Q: What does the bands' velocities (r2SCAN, with PBEsol's spin-orbit correction) give for TlHf₂C in #194?
A: The plasma energy in r2SCAN, with any correction for spin-orbit coupling is 4.02 eV.

Task: estimate the the bands' velocities (r2SCAN, with PBEsol's spin-orbit correction) result for Sn₂Hf in #180.
Answer: plasma energy in r2SCAN, with any correction for spin-orbit coupling 4.60 eV

Q: What does the bands' velocities (r2SCAN, with PBEsol's spin-orbit correction) give for Sn₃InSc₂ in #141?
A: The plasma energy in r2SCAN, with any correction for spin-orbit coupling is 4.28 eV.

Task: estimate the the bands' velocities (r2SCAN, with PBEsol's spin-orbit correction) result for PbCaLi in #187.
Answer: plasma energy in r2SCAN, with any correction for spin-orbit coupling 2.15 eV

Q: What does the bands' velocities (r2SCAN, with PBEsol's spin-orbit correction) give for W₃Nb₅ in #229 (spin-orbit: if heavy)?
A: The plasma energy in r2SCAN, with any correction for spin-orbit coupling is 7.99 eV.

Q: What does the bands' velocities (r2SCAN, with PBEsol's spin-orbit correction) give for HfY₂N₂ in #71?
A: The plasma energy in r2SCAN, with any correction for spin-orbit coupling is 4.32 eV.

Q: What does the bands' velocities (r2SCAN, with PBEsol's spin-orbit correction) give for HfNbCu in P4/nmm?
A: The plasma energy in r2SCAN, with any correction for spin-orbit coupling is 5.16 eV.

Q: What does the bands' velocities (r2SCAN, with PBEsol's spin-orbit correction) give for IrGe in #62?
A: The plasma energy in r2SCAN, with any correction for spin-orbit coupling is 4.72 eV.